DFT results

LaPd₂Y (Amm2)
functional: SevenNet-0 (machine-learned potential)
bulk modulus: 71 GPa

Fr6H2Br3Cl (Cm)
functional: PET-MAD-S 1.6+D3(BJ) (machine-learned potential)
bulk modulus: 12 GPa

Be₄O₃Se (P4̄3m)
functional: PBEsol
bulk modulus: 154 GPa

BCaIr₃ (Pm3̄m)
functional: PBEsol
bulk modulus: 217 GPa

In2AlNSb2 (I-4m2)
functional: PET-OMAD-S (machine-learned potential)
remark: doubtful: the cell is unstable against strain in DFT
bulk modulus: 64 GPa

LiGeAs (R-3m)
functional: rVV10
bulk modulus: 39 GPa

Rb₂SbTe₄Y (P2/m)
functional: PBEsol
bulk modulus: 29 GPa

Pb₅SSe₃Te (R3m)
functional: SevenNet-l3i5 (machine-learned potential)
bulk modulus: 45 GPa

Ge₃SSe₃Sn₃Te₂ (Cm)
functional: PBEsol
bulk modulus: 42 GPa

PtPb2 (Fm-3m)
functional: HSE06
bulk modulus: 80 GPa

BaILuO₆ (P312)
functional: MACE-MPA-0 (machine-learned potential)
bulk modulus: 72 GPa

K₂Pb₂Se₄Sr (C2/m)
functional: PBEsol
bulk modulus: 19 GPa

Sn2GeSi7 (Imm2)
functional: PET-OMAD-S (machine-learned potential)
bulk modulus: 72 GPa

GaNiPt₂ (P4/mmm)
functional: MACE-MPA-0 (machine-learned potential)
bulk modulus: 198 GPa

CHf₃MoN₃ (Pm3̄m)
functional: MACE-MPA-0 (machine-learned potential)
bulk modulus: 286 GPa

Co₂Ge₂Zn (P3̄m1)
functional: PET-OMat-S (machine-learned potential)
bulk modulus: 135 GPa

GeTaTi (Pmmn)
functional: PET-OMAD-S (machine-learned potential)
bulk modulus: 149 GPa

IrNi₃Ta₂ (R3̄m)
functional: SevenNet-l3i5 (machine-learned potential)
bulk modulus: 240 GPa

Au₂BiIn (Pmmn)
functional: r2SCAN
bulk modulus: 85 GPa

TiSe (P-6m2)
functional: r2SCAN
bulk modulus: 123 GPa

LaAuZnGa2 (I-4m2)
functional: HSE06
bulk modulus: 87 GPa

Cl₆CsIrNaRb (F4̄3m)
functional: PBEsol
bulk modulus: 24 GPa

C₆CrMoSi₄ (P3m1)
functional: PBEsol
bulk modulus: 215 GPa

AlGaRu₂ (P4/mmm)
functional: PET-OMat-S (machine-learned potential)
bulk modulus: 197 GPa

GePRb (R3m)
functional: PBEsol
bulk modulus: 38 GPa

Mg4InNbO8 (F-43m)
functional: PET-MAD-S 1.6 (machine-learned potential)
bulk modulus: 135 GPa

Sn₂SrTe₃ (P3̄m1)
functional: PBEsol
bulk modulus: 43 GPa

La₂NiPdSb₂ (P6̄m2)
functional: PBEsol
bulk modulus: 89 GPa

B₄InN₅ (Imm2)
functional: r2SCAN
bulk modulus: 306 GPa

GeRu (Pm3̄m)
functional: PBEsol
bulk modulus: 236 GPa

GeLi₂MgS₃Se (P1)
functional: PBEsol
bulk modulus: 39 GPa

KSSeY (R3m)
functional: PBEsol
bulk modulus: 43 GPa